Formula  Space group  Functional  Elastic shear modulus [GPa]  E-modulus [GPa]  Poisson ratio (ν)  Density [g/cm^3]  B [GPa]  Universal elastic anisotropy index  measured
Pb4IF7  No. 63  r2SCAN  16.9  44.7  0.33  7.90  41.7  0.46  -
YMnRh2  No. 225  r2SCAN  53.7  142  0.32  8.58  135  0.01  -
ZrZn2  No. 194  r2SCAN  78.6  192  0.22  7.20  114  0.12  ZrZn2 (cubic, Fd-3m): density = 7.16 g/cm³
Mg4RhCu  I422  r2SCAN  36.2  92.2  0.27  4.07  68.2  0.63  -
Ba12Au6Sn  No. 204  r2SCAN  8.4  21.8  0.30  6.33  18.2  0.49  -
Ga4TiO8  No. 12  r2SCAN  79.1  206  0.30  5.21  163  0.72  -
(NH4)2(N2H6)(SO4)2  P-1  r2SCAN+rVV10  12.6  32.8  0.31  1.98  25.8  2.7  -
Ba3Ge2B6O16  No. 2  r2SCAN  43.5  111  0.27  4.54  78.7  1.2  -
YRu2IrC  P4/mmm  r2SCAN  138  347  0.26  11.5  240  0.07  -
Ca2Rh4ZnGa3  No. 115  r2SCAN  31.6  86.8  0.37  7.08  113  0.26  -
Co4RhAl5  No. 123  r2SCAN  126  309  0.23  6.69  189  0.28  -
Sc3Zr2  No. 12  r2SCAN  39.5  99.1  0.25  4.36  67.1  0.25  -